DFT results

Within r2SCAN linear response, MoSiTe3 (R-3, #148) is found to have a spin-wave bandwidth (linear response) of 85 meV, a θ_CW (linear response) of -435 K and a spin-wave speed c from linear-response exchange parameters of 33.4 km s⁻¹.
V2O3 (C2/c) was studied in r2SCAN linear response, where its spin-wave bandwidth (linear response) equals 173 meV, its θ_CW (linear response) equals -76 K, its spin-wave speed c from linear-response exchange parameters equals 26.7 km s⁻¹ and its mean-field Néel temperature T_N from linear-response theory equals 447 K. When V2O3 (phase not stated) is measured, the Curie-Weiss temperature is -600 K (metallic phase above 168 K, magnetic susceptibility).
Within r2SCAN linear response, VRhAs (Pnma, #62) is found to have a spin-wave bandwidth (linear response) of 234 meV, a θ_CW (linear response) of -888 K and a spin-wave speed c from linear-response exchange parameters of 76.8 km s⁻¹.
CsFeO2 (P212121) was studied in r2SCAN linear response, where its spin-wave bandwidth (linear response) equals 190 meV, its θ_CW (linear response) equals -1577 K and its spin-wave speed c from linear-response exchange parameters equals 61.4 km s⁻¹.